[r²SCAN on HSE06 geometries] HfZrO₄ (space group No. 7), (Mg_{Hf} + V_{O}) complex, polar orthorhombic phase, Hf and Zr in alternate (001) planes, charge +1, spin 1/2, on the O site with 2 Hf and 1 Zr at a mean 2.11 Å, about C1 symmetry, nucleus: O with 2 Hf at 2.15 to 2.22 Å and 2 Zr at 2.20 to 2.22 Å, 2.73 Å from the atom with the most spin (remark: this charge is never the stable one; in a test radical the isotropic part was over 25% off the all-electron value): a_iso(¹⁷O) = -2.78 MHz, electron–nuclear dipolar coupling constant T for ¹⁷O (A∥ = A_iso + 2T) = -3.93 MHz